Computed values

Calculations on the etch step (*O)2GeF2 + HF(g) → (*O)GeF3 + *OH (HF breaking the Ge-O back bond; once the site has reacted with 1 HF; Ge in place of the reacting Si atom) on α-cristobalite SiO2(101) with 4.9 single silanols per nm² (1.63 nm² cell) with r2SCAN+rVV10 (remark: charges from the smooth valence density) yield a total Bader charge Q of the gas-derived atoms in the adsorbed-product structure of 0.00 e.

With r2SCAN+rVV10, we obtain for the etch step (*N)2(*NH)SiCl + HF(g) → (*N)2SiClF···*NH2 (HF adding across the Si-N back bond (to *NH)) on β-Si3N4(0001) with 6.0 NH2 and 6.0 NH per nm² (1.50 nm² cell) (remark: charges from the smooth valence density) a Σq_Bader (gas-derived atoms, TS) of -0.25 e and a total Bader charge Q of the gas-derived atoms in the adsorbed-product structure of -0.36 e.